Simulation summary

Task: estimate the r2SCAN+D3(BJ) result for SbSeCl in C2/m.
Answer: lowest optical phonon at the zone centre (negative if imaginary) 23.49 cm⁻¹